crystal, symmetry, theory, total magnetic moment per atom [μ_B/atom]
Li₂FeO₃, "C2/m, no. 12", r2SCAN+U, 0.00
C₃₂H₂₂CuN₈O₄S₄, "P1, no. 1", r2SCAN+rVV10, 0.01
Sc2Fe5SiB2, Pbam, r2SCAN, 0.00
Ba₂MgUTe₅, "Cmc2₁, no. 36", r2SCAN+rVV10, 0.00
CrCo₂Os, "Cmcm, no. 63", r2SCAN, 0.21
Ni₂Mn₃Nb(PO₄)₆, "P1, no. 1", r2SCAN+U, 0.11
TiNbPt2, P4/mmm, r2SCAN, 0.17
Cr₂C (dichromium carbide), "P-31m, no. 162", r2SCAN, 0.00
MgCo2RuC, P4/mmm, r2SCAN, 0.00
Ti6Pd5Cu, Immm, r2SCAN, 0.00
NaRhF₆, "C2/m, no. 12", r2SCAN, 0.25
ScNi₂Rh, "P4/mmm, no. 123", r2SCAN, 0.28
Na₂MoF₅, "C2/c, no. 15", r2SCAN+U, 0.38
Mg₂Ru₂Sn, "P4/mbm, no. 127", r2SCAN, 0.12
YCo₅Ge₃, "Cmcm, no. 63", r2SCAN, 0.71
La₃MnPt₈, "R3m, no. 160", r2SCAN, 0.40